First-principles data

Q: What does DFT (PBEsol) give for the (010) surface of ZrSb in Cmcm (10.4 Å film)?
A: The work function is 4.50 eV.

Q: What does DFT (PBEsol) give for orthorhombic Rb$_4$ZrTiSb$_4$ in I222, No. 23?
A: The bulk modulus is 17 GPa.

Task: estimate the DFT (r2SCAN) result for the (100) face of tetragonal SrMg$_2$PtGa in I4mm, No. 107 (t$_{film}$ = 4.4 Å) (remark: doubtful).
Answer: density of states within about 0.2 eV of the Fermi level 0.485 states/eV per atom

Q: What does DFT (PBEsol) give for the (110) face of cubic TiMnFePt in F$\bar{4}$3m, No. 216 (t$_{film}$ = 6.4 Å) (remark: doubtful)?
A: The calculated band gap is 0.00 eV.

Q: What does DFT (PBEsol) give for Sr3In4Al2 in C2/m?
A: The formation energy is -0.39 eV per atom.

Q: What does r²SCAN+rVV10 give for a $\mathrm{Vac_{Ca}}$[0] center (5-fold site) in rhombohedral Ca$_4$ZnSn$_2$ in R$\bar{3}$m, No. 166 (28-atom supercell, elemental reference states)?
A: The formation energy is 1.79 eV.

Q: What does DFT (PBEsol) give for Ga substituting for Pt (site 3 of 4) in TiPt4Pd3Si8 in Pm (1 in 8)?
A: The density of states within about 0.4 eV of the Fermi level is 0.365 states/eV per atom.

Task: estimate the r²SCAN+SOC result for the (010) face of orthorhombic Hf$_2$ZrTiN$_2$ in Amm2, No. 38 (t$_{film}$ = 11.2 Å).
Answer: work function 3.64 eV